Computed values

Compound	Space group	Theory	Energy above hull [meV/atom]	Density [g/cm³]
UMgNaCl6	No. 163	r²SCAN+U	46	3.40